Calculated properties

1. Nb$_{2}$PtCo$_{3}$ in R$\bar{3}$m, +2% strain applied along the [1$\bar{1}$00] axis: MS1 calculated electronic band gap 0.00 eV
2. simple cubic silicon, R$\bar{3}$m before relaxation: DFT (r2SCAN) calculated electronic band gap 0.00 eV; vs observed: Si (diamond, Fd-3m): band gap 1.14 eV (298 K)
3. ZrFeSb in P6$_{3}$mc: SCAN+rVV10 calculated electronic band gap 0.00 eV
4. PdPt3In4 in Im-3m, +1.5% uniaxial strain along [110]: DFT-LDA calculated electronic band gap 0.00 eV
5. Mg$_{3}$La$_{3}$RuPd$_{2}$ in P$\bar{6}$2m: hybrid DFT (HSE06) calculated electronic band gap 0.00 eV
6. CuC$_{2}$N$_{3}$ (copper(I) dicyanamide) in Cmcm: PBEsol+D3 calculated electronic band gap 1.81 eV
7. ScTl$_{3}$C$_{3}$ in P6$_{3}$/mmc: HSE12s calculated electronic band gap 0.00 eV
8. Ni3AuSn2Sb in Cm, +1% biaxial strain in the (001) plane: hybrid DFT (HSE06) calculated electronic band gap 0.00 eV
9. CGa4Br6O in R3m, at 1 GPa: DD-r2SCANH+SOC calculated electronic band gap 3.84 eV
10. CdHgZn$_{4}$Te$_{6}$ in P3m1: evGW0@r2SCAN calculated electronic band gap 1.42 eV
11. Sn7S2Se2Te3 in R-3m: r2SCAN+rVV10 calculated electronic band gap 0.00 eV
12. Zr$_{8}$Ru$_{3}$Zn in P4/mmm: optB86b-vdW calculated electronic band gap 0.00 eV
13. BaSrSnO$_{4}$ in Cmc2$_{1}$: DFT-LDA calculated electronic band gap 2.77 eV
14. PbPtO4 in P2/m, in the SnPtO4 lattice: hybrid DFT (HSE06) calculated electronic band gap 1.72 eV
15. C$_{4}$HN$_{5}$ in P2$_{1}$/c, +0.5% strain applied along the [100] axis: GW (G0W0 from PBEsol) calculated electronic band gap 6.61 eV
16. WNi$_{2}$Si$_{2}$ in I4/mmm, constrained to the NbNi$_{2}$Si$_{2}$ lattice: WC calculated electronic band gap 0.00 eV
17. C$_{9}$H$_{8}$BrNO in P$\bar{1}$: r2SCAN0 calculated electronic band gap 4.99 eV
18. PbRh2S6 in P-31m: r2SCAN-L calculated electronic band gap 0.00 eV
19. RaMgBiH in P3m1: SCAN+rVV10 calculated electronic band gap 1.65 eV
20. InS (indium monosulfide) in Pnnm, +3% strain applied along the [100] axis: PBEsol+D3 calculated electronic band gap 1.76 eV; vs observed: unstrained InS (orthorhombic, Pnnm): band gap 1.9 eV
21. C$_{14}$H$_{4}$O$_{12}$ in P$\bar{1}$: GW (G0W0 from r2SCAN) calculated electronic band gap 4.67 eV
22. ScGaF$_{6}$ in R$\bar{3}$: hybrid DFT (HSE06) calculated electronic band gap 9.16 eV
23. plattnerite (lead dioxide), +3% shear deformation between [001] and [110]: MS1 calculated electronic band gap 0.00 eV; vs observed: unstrained PbO2 (β, P42/mnm): optical gap 1.7 eV
24. Ti$_{5}$Ru$_{3}$ in P4/mmm: hybrid DFT (HSE06) calculated electronic band gap 0.00 eV